DFT results

| Crystal | Symmetry | Case | Theory | Remark | Result |
|---|---|---|---|---|---|
| Mn₂FeCo | Imm2 | - | PBEsol | - | local orbital moment on the most magnetic species 0.044 Bohr magnetons; Hill-averaged shear modulus G_H 104.6 GPa; VRH Young's modulus 272.9 GPa; ν (Hill average) 0.305; longitudinal wave velocity of the polycrystalline aggregate 6.550 km s⁻¹; polycrystalline shear wave velocity 3.471 km s⁻¹ |
| SnFeH | Pmma | - | r2SCAN | doubtful | local orbital moment on the most magnetic species 0.065 Bohr magnetons |
| B2 MnPd | Pm-3m | (001) biaxial strain, ε = -2.4% | WC | not the ground state | local orbital moment on the most magnetic species 0.017 Bohr magnetons; mean in-plane normal stress in the tension-positive convention 0.760 GPa |
| ScHfIrCo | F-43m | ε_biax = +2% in the (110) plane, all other strains zero | PBEsol | - | local orbital moment on the most magnetic species 0.050 Bohr magnetons; E_strain 14.22 meV per atom; mean in-plane normal stress in the tension-positive convention 7.083 GPa |
| CoCu | P3m1 | - | PBEsol | - | local orbital moment on the most magnetic species 0.072 Bohr magnetons |
| TiCoNi₂ | P4/mmm | (001) biaxial strain, ε = -1% | PBEsol | - | local orbital moment on the most magnetic species 0.024 Bohr magnetons; E_strain 2.505 meV per atom; mean in-plane normal stress in the tension-positive convention -3.552 GPa |
| Sc₂FeCo₃ | R-3m | (0001) biaxial strain, ε = -0.8% | r2SCAN | doubtful | local orbital moment on the most magnetic species 0.038 Bohr magnetons; E_strain 1.549 meV per atom; mean in-plane normal stress in the tension-positive convention -2.044 GPa |
| CoAg | R-3m | (0001) biaxial strain, ε = +0.8% | LDA | - | local orbital moment on the most magnetic species 0.091 Bohr magnetons; E_strain 1.861 meV per atom; mean in-plane normal stress in the tension-positive convention 2.702 GPa |
| VMnAl2 | P4/mmm | -3% biaxial strain in the (001) plane | r2SCAN | doubtful | local orbital moment on the most magnetic species 0.016 Bohr magnetons; E_strain 23.52 meV per atom; mean in-plane normal stress in the tension-positive convention -9.598 GPa |
| HfMnPd₆ | P4/mmm | - | LDA | - | local orbital moment on the most magnetic species 0.022 Bohr magnetons; ν (Hill average) 0.323; longitudinal wave velocity of the polycrystalline aggregate 5.084 km s⁻¹; polycrystalline shear wave velocity 2.600 km s⁻¹; θ_D from the mean sound velocity 355.8 K |
| Mn₂CoIn | F-43m | - | WC | doubtful | local orbital moment on the most magnetic species 0.020 Bohr magnetons |
| Fe2Co | P-3m1 | -1.2% biaxial strain in the (0001) plane | PBEsol | - | local orbital moment on the most magnetic species 0.051 Bohr magnetons; E_strain 4.749 meV per atom; mean in-plane normal stress in the tension-positive convention -5.547 GPa |
| CrVZrN₃ | P3m1 | (0001) biaxial strain, ε = +1.5% | r2SCAN | doubtful | local orbital moment on the most magnetic species -0.021 Bohr magnetons; E_strain 7.100 meV per atom; mean in-plane normal stress in the tension-positive convention 7.106 GPa |
| iron palladium | R-3m | - | LDA | - | local orbital moment on the most magnetic species 0.097 Bohr magnetons |
| Ru₂FeAl | Fm-3m | (110) biaxial strain, ε = -1.6% | LDA | not the ground state | local orbital moment on the most magnetic species 0.077 Bohr magnetons; E_strain 10.43 meV per atom; mean in-plane normal stress in the tension-positive convention -8.658 GPa |
| MnFeHfSi₂ | I-4m2 | - | LDA | - | local orbital moment on the most magnetic species 0.031 Bohr magnetons; ν (Hill average) 0.334; longitudinal wave velocity of the polycrystalline aggregate 5.933 km s⁻¹; polycrystalline shear wave velocity 2.961 km s⁻¹; θ_D from the mean sound velocity 418.5 K |
| Mn₃Sn | Fm-3m | -4.5% uniaxial deformation along [001], cell otherwise fixed | r2SCAN+rVV10 | not the ground state; doubtful | local orbital moment on the most magnetic species 0.008 Bohr magnetons; E_strain 9.542 meV per atom; applied uniaxial stress (σ > 0 for tension) -4.372 GPa |
| CoCu₂ | P-3m1 | (0001) biaxial strain, ε = +3% | PBEsol | - | local orbital moment on the most magnetic species 0.078 Bohr magnetons; E_strain 21.21 meV per atom; mean in-plane normal stress in the tension-positive convention 9.717 GPa |
| MoMnIrGe | F-43m | uniaxial strain ε = +1% along [001] | LDA | - | local orbital moment on the most magnetic species 0.067 Bohr magnetons; E_strain 0.841 meV per atom; applied uniaxial stress (σ > 0 for tension) 1.988 GPa |
| FeCoPtPd | Pmmm | at the lattice parameters of FeCoPtNi | LDA | - | local orbital moment on the most magnetic species 0.083 Bohr magnetons |
| HfFe₂In | P4/mmm | at the lattice parameters of TiFe₂In | LDA | - | local orbital moment on the most magnetic species 0.020 Bohr magnetons |
| TiCrIrZn | F-43m | - | WC | - | local orbital moment on the most magnetic species 0.046 Bohr magnetons |
| Pt₄CoNi₅ | P4/mmm | - | LDA | - | local orbital moment on the most magnetic species 0.076 Bohr magnetons; ν (Hill average) 0.324; longitudinal wave velocity of the polycrystalline aggregate 5.078 km s⁻¹; polycrystalline shear wave velocity 2.590 km s⁻¹; θ_D from the mean sound velocity 376.8 K |
| Mn₂CrSi | I4/mmm | - | LDA | doubtful | local orbital moment on the most magnetic species 0.005 Bohr magnetons; ν (Hill average) 0.387; longitudinal wave velocity of the polycrystalline aggregate 6.735 km s⁻¹; polycrystalline shear wave velocity 2.893 km s⁻¹; θ_D from the mean sound velocity 443.4 K |
| MnCo | Pm-3m | uniaxial strain ε = +1.5% along [001] | LDA | - | local orbital moment on the most magnetic species 0.029 Bohr magnetons; E_strain 1.550 meV per atom; applied uniaxial stress (σ > 0 for tension) 3.114 GPa |
| Fe₂Sb₃ | R-3c | (0001) biaxial strain, ε = +1.5% | r2SCAN+rVV10 | doubtful | local orbital moment on the most magnetic species 0.097 Bohr magnetons; E_strain 2.690 meV per atom; mean in-plane normal stress in the tension-positive convention 1.372 GPa |
| Co₂FeAl | Fm-3m | - | PBEsol | - | local orbital moment on the most magnetic species 0.050 Bohr magnetons |
| Heusler TaCo₂Al | - | - | WC | - | local orbital moment on the most magnetic species 0.057 Bohr magnetons |
| WMn₂In | P4/mmm | - | PBEsol | - | local orbital moment on the most magnetic species 0.022 Bohr magnetons |
| L12-ordered CoPt₃ | - | - | PBEsol | - | local orbital moment on the most magnetic species 0.055 Bohr magnetons |
| FeNi₂Ga | P4/mmm | under 2.5 GPa pressure | rVV10 | - | local orbital moment on the most magnetic species 0.086 Bohr magnetons |
| MnCoIn | I4mm | - | LDA | - | local orbital moment on the most magnetic species 0.027 Bohr magnetons |